First-principles data

Formula & Space group & System & experiment & Functional & Result \\
\hline
Zr2IrAl3 & P63/mmc & (21-30) surface & - & r²SCAN & vacuum work function 3.88 eV \\
Mg3HgS4 & P-43m & - & - & r²SCAN & E$_{f}$ -1.29 eV atom⁻¹ \\
D88 Zr$_{5}$Si$_{3}$ & - & - & density = 5.88 g/cm³ (hexagonal, theoretical density) & r²SCAN & ρ$_{calc}$ 5.81 g cm⁻³; ΔE vs. competing phases 22 meV per atom; cohesive energy (E$_{coh}$) 6.17 eV atom⁻¹; total DOS at the Fermi energy 0.37 per eV per atom \\
TaNb$_{3}$Ni$_{2}$(113) & Fmm2 & non-spin-polarized & - & r²SCAN & surface energy σ 2.51 J m-2 \\
ThMo$_{2}$Si$_{2}$C & P4/mmm & - & - & the RPA on the bulk modulus (on r2SCAN's orbitals) & RPA bulk modulus 202 GPa \\
Hf$_{2}$MoO$_{6}$ & Pbcn & - & - & HSE06 & magnetic moment 0.22 μB per atom \\
NaSrAs & P-62m & - & - & HSE06 & calculated min. direct gap 1.61 eV \\
SrBiMnFeO6 & R3 & - & - & r2SCAN, by a search for non-collinear orders & M$_{tot}$ (noncollinear) 0.00 μB per formula unit \\
GdNiSi2 & Cmcm & (110) surface & - & r²SCAN & surface energy σ 1.54 J m-2 \\
cubic GaAs & - & - & band gap = 1.42 eV (sphalerite, 298 K) & HSE06 & calculated min. direct gap 1.36 eV \\
Li$_{2}$MnGeO$_{4}$ & Pmn2$_{1}$ & - & - & PBEsol+DMFT at 600 K & fraction of states at the poorer edge of the gap from a single magnetic species in dynamical mean-field theory 0.00 % \\
ZrTi$_{3}$C$_{2}$ & P-3m1 & - & - & revTPSS & E$_{f}$ -0.66 eV atom⁻¹ \\
BaSrMo$_{2}$O$_{6}$(100) & Fm-3m & - & - & r²SCAN & surface energy σ 1.33 J m-2 \\
Zr$_{3}$AsTe$_{3}$ & P6$_{3}$/m & - & - & r²SCAN & V/N 29.2 A^3/atom \\
LiYS2 & R-3m & - & - & r2SCAN+rVV10 & calculated band-gap energy 2.28 eV \\
YBO$_{3}$ & Cmcm & - & - & r²SCAN & magnetic moment 0.00 μB per atom \\